Simulation summary

the reaction Ni(CH2CHCH2)(CH2CHCH)* → Ni(CH2CHCH2)* + CH2CHCH* on Ni(111)
functional: harmonic transition-state theory on rev-vdW-DF2
remark: this method missed its lab check on barriers; the saddle has no imaginary mode on a rigid slab
log10 of the forward rate constant in s⁻¹ (200 °C): 7.5
log10 of the forward rate constant in s⁻¹ (300 °C): 8.3
log10 of the forward rate constant in s⁻¹ (400 °C): 8.9
log10 of the backward rate constant in s⁻¹ (300 °C, per site at unit coverages): 10.4

gas-phase activation of NH3 by Ir(Me-amd)(CO)2 to give the oxidative addition product IrH(Me-amd)(NH2)(CO)2, Me-amd: N,N'-dimethylacetamidinate
functional: r2SCAN-D4//ωB97X-D3(BJ)
remark: the same calculation in ωB97M-V missed its lab check on activation energies
activation enthalpy at 298 K (from separated reactants, singlet path): 127.9 kJ/mol

germanium-I, substitutional Co dopant, μ_tot(q = +1) = 0 μB, μ_tot(q = 0) = 1 μB
functional: r²SCAN
remark: may be a broken-symmetry spin state; one charge would lose its carrier to a band; this level is far from its measurements; such barriers missed their lab check, and real ones can be far lower
classical capture barrier from the configuration-coordinate curves (hole capture at charge 0): 0.93 eV
Marcus capture barrier (hole capture at charge 0): 1.02 eV

otherwise clean Si(001)-2×1, band of the bend of GeH bonded to Ge and two Si (2 modes per cell) at the reacting site before the step Cl* + H* → HCl(g) (at the two atoms of one dimer (Ge-Cl and Ge-H)), 2.4 nm² cell
functional: rev-vdW-DF2
remark: not checked against measurements
infrared intensity (per cell, field normal to the surface): 0.0 km/mol

Co(0001) precovered with one monolayer of H in threefold fcc hollows, reaction aniline → NHPh* + H* (by N-H scission), 10 Pa gas pressure, 0.84 nm² cell
functional: transition-state theory on rev-vdW-DF2//r2SCAN+rVV10
remark: this method missed its lab check on sticking probabilities
Arrhenius activation energy of the reaction from the adsorbed state (250 °C): 1.88 eV
log10 of the rate constant of the reaction from the adsorbed state in s⁻¹ (250 °C): -5.7
log10 of the reverse rate constant in s⁻¹ (250 °C): 12.1
log10 of the reaction probability per collision (250 °C): -17.4

monoclinic HfO2 [P21/c], Mg on Hf's site next to interstitial H, charge 0, spin 1/2, about C1 symmetry, nucleus: Hf with 7 O at 2.04 to 2.27 Å, 2.1 Å from the atom with the most spin
functional: HSE06
remark: this charge is never the stable one; the isotropic part lacks core polarization
principal ¹⁷⁷Hf hyperfine value (smallest in size): -16.9 MHz
principal ¹⁷⁷Hf hyperfine value (middle in size): -17.9 MHz
principal ¹⁷⁷Hf hyperfine value (largest in size): -19.3 MHz

amorphous In-Ga-Zn oxide (In:Ga:Zn = 1:1:2), Zn atom (neighbours O at 1.91, 1.93 and 1.98 Å; H at 1.80 Å; nearest metal Zn at 2.67 Å; 1.8 Å from the defect) at interstitial H (charge 0; as H on metal; nearest metals Zn at 1.8 Å, Zn at 1.8 Å, Ga at 2.5 Å, Zn at 2.9 Å and Zn at 3.0 Å)
functional: LAK on r2SCAN geometries
remark: a learned potential made the glass; the structure isn't a minimum in HSE06; this form is never the stable one in HSE06
net s spin on the atom (in its PAW sphere): -0.009 electrons
net p spin on the atom (in its PAW sphere): 0.014 electrons
net d spin on the atom (in its PAW sphere): 0.053 electrons

hydroxylated rutile SnO2(110), with 4.7 terminal OH and 4.7 bridging OH per nm², reaction OH* + BuSH → SBu* + H2O (BuSH = butanethiol), 1.29 nm² cell
functional: HSE06-D3(BJ)//r2SCAN+rVV10
remark: not checked against measurements; sensitive to the slab's thickness
reaction energy (from the separated reactants to the adsorbed products): -0.92 eV
reaction energy (from the separated reactants to the separated products): -0.37 eV
desorption energy of the gaseous product: 0.55 eV